First-principles data

At the r²SCAN level, triclinic La6CoNiIn2 in No. 2 shows a density of electronic states at εF of 0.79 per eV per atom.
According to r²SCAN+rVV10, monoclinic Tl3Sc2CrTe6 in No. 12 has a density of electronic states at εF of 0.11 per eV per atom.
At the r²SCAN+U level, monoclinic CeHg2In3Cl6 in No. 12 shows a density of electronic states at εF of 0.006 per eV per atom.
At the r²SCAN level, Nb4W3 in Cm shows a density of electronic states at εF of 0.75 per eV per atom.
At the r²SCAN level, orthorhombic Mg5Ag2Ga in No. 55 shows a density of electronic states at εF of 0.28 per eV per atom.
At the r²SCAN level, Ir3PtCu2B3 in Amm2 shows a density of electronic states at εF of 0.23 per eV per atom.
At the r²SCAN+rVV10 level, anti-PbO-type CoSe shows a density of electronic states at εF of 0.73 per eV per atom.
At the r²SCAN level, tetragonal BaPt4Zn9 in No. 140 shows a density of electronic states at εF of 0.41 per eV per atom.
At the r²SCAN level, monoclinic Ca2NiSn2 in No. 12 shows a density of electronic states at εF of 0.48 per eV per atom.
At the r²SCAN level, CuAu5Ge in C2/c shows a density of electronic states at εF of 0.30 per eV per atom.
According to r²SCAN, tetragonal Mg4ZnSn3 in No. 123 has a density of electronic states at εF of 0.36 per eV per atom.
According to r²SCAN, cubic YbMgCd2 in No. 225 has a density of electronic states at εF of 0.76 per eV per atom.
According to r²SCAN, YMgAu4Al2 in R-3m has a density of electronic states at εF of 0.36 per eV per atom.
According to r²SCAN, tetragonal Ca5AuSn4 in No. 123 has a density of electronic states at εF of 0.37 per eV per atom.
According to r²SCAN, Ti2AgGa in P4/mmm has a density of electronic states at εF of 0.66 per eV per atom.
At the r²SCAN level, Ba2AuSi2 in C2/m shows a density of electronic states at εF of 0.47 per eV per atom.